| Formula | Symmetry | System | Method | Remark | Result |
|---|---|---|---|---|---|
| HfO2 | Pca21 | polar orthorhombic structure, axes b < c < a, in shear on (001) along [100], other stresses relaxed | GGA-PBEsol | not checked against measurements; the functionals may not fail in the same way | γ$_{eng}$ at τ$_{peak}$ 7.9 % |
| ZnSe | F-43m | in shear on (111) along [11-2], other stresses relaxed | RPBE | not checked against measurements; another distortion may set in much earlier | γ$_{eng}$ at τ$_{peak}$ 49 % |
| cobalt metal | P6$_3$/mmc | fully relaxed (0001)[1$\bar{1}$00] shear deformation | GGA-PBEsol | not checked against measurements | γ$_{eng}$ at τ$_{peak}$ 9.4 % |
| ZrC | Fm-3m | in shear on (001) along [110], other stresses relaxed | RPBE | not checked against measurements | γ$_{eng}$ at τ$_{peak}$ 24.5 % |
| indium(III) phosphide | P6$_3$mc | wurtzite-type, sheared along [2$\bar{1}$$\bar{1}$0] on (0001) with the remaining stresses relaxed to zero | RPBE | not checked against measurements | γ$_{eng}$ at τ$_{peak}$ 30.1 % |
| cuprous iodide | F$\bar{4}$3m | fully relaxed (111)[11$\bar{2}$] shear deformation | r²SCAN | not checked against measurements; another distortion may set in much earlier | γ$_{eng}$ at τ$_{peak}$ 46.4 % |
| elemental silicon | Fd$\bar{3}$m | ordered substitutional alloy with Mg occupying 1/16 of the Si sites, F$\bar{4}$3m Si$_{15}$Mg cell, zero net charge, (111)[11$\bar{2}$] shear deformation with all other strains free to relax | GGA-PBEsol | not checked against measurements; the structure may change to another form before the highest stress; the unstrained cell is only metastable, so the peak may mark the guest's rearrangement and not the crystal's failure; earlier instabilities weren't tested | γ$_{eng}$ at τ$_{peak}$ 19.2 %; Δτ$_{ideal}$/τ$_{ideal}$(pure host) -45.0 % |
| platinum cobaltate | R$\bar{3}$m | delafossite structure, in shear on (0001) along [01-10], other stresses relaxed | GGA-PBEsol | not checked against measurements | γ$_{eng}$ at τ$_{peak}$ 35 % |